Q: What does PBE give for WMoO4 (Cmmm) (+0.75% uniaxial strain along [010])?
A: The DOS(EF) is 0.296 states/eV per atom, the energy difference ΔE with respect to the unstrained lattice is 1.132 meV atom⁻¹ and the uniaxial stress (tension positive) is 4.396 GPa.

Task: estimate the r2SCAN result for AuBi₄ (#125).
Answer: DOS(EF) 0.590 states/eV per atom

Q: What does LAK give for Sb₂VW (#164)?
A: The DOS(EF) is 1.145 states/eV per atom, the spin polarization P close to the Fermi level is -14.54 % and the largest atomic spin magnetic moment is 1.961 μB.

Task: estimate the WC result for Au₅Ba (#191).
Answer: DOS(EF) 0.495 states/eV per atom

Task: estimate the PBE+D3(BJ) result for Se₄SnTa (#10) (+4.5% uniaxial strain along [001], other dimensions held).
Answer: DOS(EF) 0.519 states/eV per atom, energy difference ΔE with respect to the unstrained lattice 15.07 meV atom⁻¹ and uniaxial stress (tension positive) 4.164 GPa

Q: What does PBE give for HgTe (Fm-3m) (on the lattice of PbTe)?
A: The DOS(EF) is 0.916 states/eV per atom and the avg. Fermi velocity vF is 5.252 10⁵ m/s.

Task: estimate the PBE result for Y6AlC2Pb (P4/mmm) (-3% biaxial strain in the (001) plane, other dimensions held).
Answer: DOS(EF) 0.297 states/eV per atom

Task: estimate the r2SCAN result for Mn3Cu3Sn2 (P-6m2).
Answer: DOS(EF) 0.641 states/eV per atom, spin polarization P close to the Fermi level -43.84 % and largest atomic spin magnetic moment 3.665 μB

Task: estimate the PBE result for HfN₂Ru (#164).
Answer: DOS(EF) 0.719 states/eV per atom and avg. Fermi velocity vF 2.047 10⁵ m/s

Task: estimate the PBE result for Si₂TiV (#65).
Answer: DOS(EF) 0.656 states/eV per atom

Task: estimate the LDA result for ordered Sn₀.₅Ge₀.₅ (#186).
Answer: DOS(EF) 0.028 states/eV per atom and total energy per atom referenced to the zinc-blende (B3) structure 14.65 meV atom⁻¹

Task: estimate the r2SCAN result for HfSi₂V (#65).
Answer: DOS(EF) 0.494 states/eV per atom and avg. Fermi velocity vF 4.248 10⁵ m/s

Task: estimate the PBE result for NbY (#166).
Answer: DOS(EF) 1.302 states/eV per atom, avg. Fermi velocity vF 4.496 10⁵ m/s and energy relative to the P6̄m2 phase 7.80 meV atom⁻¹

Task: estimate the PBEsol result for HfNbNi₂ (#123) (at 6 GPa).
Answer: DOS(EF) 1.018 states/eV per atom

Task: estimate the revPBE result for Ga₂NiRu (#123) (+3% shear strain between [100] and [001]).
Answer: DOS(EF) 0.361 states/eV per atom, avg. Fermi velocity vF 5.296 10⁵ m/s, energy difference ΔE with respect to the unstrained lattice 3.293 meV atom⁻¹ and shear stress τ 2.401 GPa

Task: estimate the PBEsol result for Ba₂CuTe₃ (#174).
Answer: DOS(EF) 1.341 states/eV per atom